Computed values

Crystal & Space group & System & Functional & Density of states within about 0.4 eV of the Fermi energy [states/eV per atom] \\
\hline
Sc$_3$Ge$_4$ & Cmcm, no. 63 & neutral Ge interstitial (Ge$_{i}$), 42-atom cell & GGA-PBEsol & 0.369 \\